First-principles data

crystal, symmetry, system, functional, remark, result
MgLu2TiO6(11-20), R-3, 10.9 Å thin film, DFT-r2SCAN, -, conduction band minimum below the vacuum level 2.7 eV
Ti3Ir, Immm, "(010) surface, 4.4 Å film", PET-OMat-S (machine-learned potential), -, surface energy σ 1.9 J/m²
BaAg4As2(001), P42/mnm, 10.7 Å thin film, DFT-r2SCAN, -, density of states N(E) averaged over approximately EF ± 0.2 eV 0.192 states/eV per atom
MgZn2P2, P-3m1, -, WC, doubtful: it includes the strain energy of another functional's geometry, ΔEf -0.4 eV per atom
HfAuN(100), I4/mmm, 3.9 Å thin film, DFT-r2SCAN, -, mean nearest-neighbor separation 2.287 Å; geometric slab thickness excluding atomic radii 2.559 Å; minimum distance between any two atoms 1.991 Å
Zr2Ti3CrN6, C2/m, "Cr(Zr)⁰, periodic cell with 24 atoms", TM, -, density of states N(E) averaged over approximately EF ± 0.4 eV 0.406 states/eV per atom; spin polarization near the Fermi level -10.43 %; total spin magnetic moment of the cell 5.23 Bohr magnetons; maximum local spin moment 2.164 Bohr magnetons
B19 WIr(110), Pmma, 10.5 Å thin film, vdW-DF3-opt1, -, theoretical energy band gap 0.0 eV
beta-CeZnPO, -, "v(O)⁰, 32-atom supercell, elemental reference states", DFT-PBEsol, -, defect formation enthalpy ΔHf 6.1 eV
Ti4NbCN4, I4/mmm, "Ti(Nb)⁰, 50-atom supercell, elemental reference states", DFT-r2SCAN, -, defect formation enthalpy ΔHf -1.3 eV
CsRbAgSb, P21/m, "neutral Ag vacancy, 32-atom cell, from the pure elements", PBEsol+D3, doubtful: it includes the strain energy of another functional's geometry, defect formation enthalpy ΔHf 0.8 eV
CaIrSn, P31m, -, revTPSS, -, density of states N(E) averaged over approximately EF ± 0.4 eV 0.487 states/eV per atom
TiFeIrGa, F-43m, "(110) surface, 6.3 Å film", DFT-PBEsol, -, density of states N(E) averaged over approximately EF ± 0.2 eV 0.925 states/eV per atom; spin polarization near the Fermi level -41.05 %; maximum local spin moment 1.879 Bohr magnetons
Mg2Zn3Al2(010), C2/m, 10.2 Å thin film, DFT-r2SCAN, -, workfunction 4.2 eV
Zr5Ti3N8, Cmm2, "Hf(Zr) (site 1 of 4), substituted fraction x = 1/10", DFT-HSE06, -, density of states N(E) averaged over approximately EF ± 0.4 eV 0.306 states/eV per atom
PdCo3SiGe3, Cm, -, vdW-DF3-opt1, -, density of states N(E) averaged over approximately EF ± 0.4 eV 0.593 states/eV per atom
PbFCl-type YOCl(100), -, 9.7 Å thin film, DFT-r2SCAN, -, surface energy σ 0.9 J/m²
MgZn3S3Se, P3m1, "(11-20) surface, 3.9 Å film", DFT (LDA), -, ionization potential 6.5 eV
Ta2Fe3Sn, P63/mmc, "Ga(Sn), substituted fraction x = 1/6", DFT-PBEsol, -, density of states N(E) averaged over approximately EF ± 0.4 eV 0.989 states/eV per atom; spin polarization near the Fermi level 2.92 %; total spin magnetic moment of the cell 27.1 Bohr magnetons; maximum local spin moment 1.558 Bohr magnetons
Pt2Sn5, -, "(10-11) slab, ~8 Å thick", DFT-HSE06, -, theoretical energy band gap 0.0 eV
Zr3In2Al, P4/mmm, -, DFT-r2SCAN, -, cell volume per atom 21 Å3/atom
Ti5Se4, I4/m, "Y(Ti) (12-fold site), substituted fraction x = 1/15", DFT-r2SCAN, -, density of states N(E) averaged over approximately EF ± 0.4 eV 0.787 states/eV per atom
In6P3As2Sb, Pm, -, DFT-HSE06, -, theoretical maximum bandgap in the neighbourhood of the Fermi energy 0.381 eV; theoretical energy gap between occupied and unoccupied states 0.381 eV
TaPd, P4/nmm, "(100) surface, 6.6 Å film", DFT-HSE06, -, theoretical energy band gap 0.0 eV
Sc4TiAs5, I4/m, "neutral As vacancy (next to 4 Sc and 2 Ti), 40-atom cell", N12, -, density of states N(E) averaged over approximately EF ± 0.4 eV 0.414 states/eV per atom
MoSSe, R3m, -, HISS, -, theoretical minimum direct energy gap 2.187 eV; hole effective mass (harmonic mean over directions) 0.814 m_0
LaTa2Ru3(110), P4/mmm, 8.9 Å thin film, DFT-PBEsol, -, surface energy σ 2.1 J/m²
Au3In2Bi2(110), C2/m, 8.1 Å thin film, mBEEF, -, density of states N(E) averaged over approximately EF ± 0.2 eV 0.473 states/eV per atom
Zn2SnO4(110), Cmmm, 9.6 Å thin film, DFT-PBEsol, -, surface energy σ 0.5 J/m²
BeZnTe2, P3m1, "(11-20) surface, 6.2 Å film", HSE12s, -, theoretical minimum direct energy gap 2.972 eV
K3In2Br5(110), I4/mmm, 6.5 Å thin film, DFT-r2SCAN, -, conduction band minimum below the vacuum level 1.7 eV
SrPdF6(11-20), R-3m, 7.3 Å thin film, DFT-HSE06, -, conduction band minimum below the vacuum level 5.8 eV
RuCo4Ga3, P4/mmm, -, DFT-PBEsol, -, magnetic moment 0.1 μB/atom